Calculated properties

Formula, Case, Functional, Zero-point correction to the activation barrier (from the adsorbed state) [eV], Zero-point correction to the transition-state energy (relative to the separated reactants) [eV], Zero-point correction to the adsorption energy before reaction [eV], Zero-point correction to the reaction energy (from the separated reactants to the separated products) [eV]
Si(001) surface with a 2×1 surface unit cell and H termination, "reaction SiHCl3(g) + H* → SiHCl2* + HCl(g) (exchange with a surface group; the two bonds swap partners) at a surface Ge atom next to Ge, 2.36 nm² surface cell", r2SCAN+rVV10, -0.07, -0.06, 0.01, -0.05
"OH-terminated α-cristobalite SiO2(101), 4.9 single SiOH/nm²", "reaction O-WF5* + BEt3 → O-WEtF4* + BEt2F (ligand swap with a co-reactant; following O-H* + WF6 → O-WF5* + HF; the grafted W is bonded to one O of the surface), 1.63 nm² surface cell", r2SCAN+rVV10, 0.01, -0.01, -0.02, 0.00